Mo₂CP [P6₃/mmc] by DFT (LDA) -> volume 12.1 Å³ per atom
CdKF₂Br [P4/mmm] by DFT-HSE06 -> volume 22.2 Å³ per atom
MgSrBa [F-43m] by AM05 -> volume 50.5 Å³ per atom
1T-NbS2 [P-3m1] by HSE06+D3(BJ) -> volume 17.7 Å³ per atom